## Ca2RuH6 (Fm-3m)
MACE-MPA-0 (machine-learned potential) results
G_Hill: 39.88 GPa
Young's modulus (Voigt–Reuss–Hill average): 95.88 GPa
elastic stiffness c11: 110.6 GPa
elastic stiffness c12: 25.18 GPa
elastic stiffness c44: 38.09 GPa
Poisson's ratio (Voigt–Reuss–Hill average): 0.202

## AlBAs2 (P-6m2)
PBE+D3(BJ) results
remark: doubtful
G_Hill: 21.54 GPa
Young's modulus (Voigt–Reuss–Hill average): 55.57 GPa
elastic stiffness c11: 194.2 GPa
elastic stiffness c12: 114.7 GPa
elastic stiffness c13: 7.77 GPa
elastic stiffness c33: 14.79 GPa

## Li2BiSbO6 (P4/m)
MACE-MPA-0 (machine-learned potential) results
G_Hill: 57.86 GPa
Young's modulus (Voigt–Reuss–Hill average): 150.2 GPa
elastic stiffness c11: 180.3 GPa
elastic stiffness c12: 125.8 GPa
elastic stiffness c13: 48.62 GPa
elastic stiffness c33: 311.2 GPa

## ordered Hf0.75Ti0.25C (Pm-3m)
MACE-MPA-0 (machine-learned potential) results
G_Hill: 197.5 GPa
Young's modulus (Voigt–Reuss–Hill average): 475.5 GPa
elastic stiffness c11: 553.5 GPa
elastic stiffness c12: 124.8 GPa
elastic stiffness c44: 187.0 GPa
Poisson's ratio (Voigt–Reuss–Hill average): 0.204

## InN (indium mononitride) (F-43m)
GFN1-xTB (tight binding) results
G_Hill: 30.81 GPa
Young's modulus (Voigt–Reuss–Hill average): 81.60 GPa
elastic stiffness c11: 110.4 GPa
elastic stiffness c12: 61.00 GPa
elastic stiffness c44: 35.70 GPa

## SnCdGe2As4 (Cm)
PET-OMat-S (machine-learned potential) results
G_Hill: 7.89 GPa
Young's modulus (Voigt–Reuss–Hill average): 21.52 GPa

## CdTe (cadmium(II) telluride) (P6422)
SevenNet-0 (machine-learned potential) results
G_Hill: 10.17 GPa
Young's modulus (Voigt–Reuss–Hill average): 27.84 GPa
Poisson's ratio (Voigt–Reuss–Hill average): 0.369
aggregate compressional wave velocity VP: 2.825 km s⁻¹
polycrystalline transverse sound velocity: 1.287 km s⁻¹
Debye temperature from elastic constants: 135.4 K
experiment: CdTe (F-43m): shear modulus 14.2 GPa, Debye temperature 160 K (calorimetric, limit T to 0 K); CdTe (zincblende, F-43m): Young's modulus 37 GPa, Poisson's ratio 0.41, longitudinal speed of sound 3.4 km/s (300 K), transverse speed of sound 1.7 km/s (300 K)

## TlIn3P4 (P3m1)
SevenNet-0 (machine-learned potential) results
G_Hill: 24.46 GPa
Young's modulus (Voigt–Reuss–Hill average): 63.74 GPa
elastic stiffness c11: 95.42 GPa
elastic stiffness c12: 37.86 GPa
elastic stiffness c13: 35.23 GPa
elastic stiffness c33: 80.07 GPa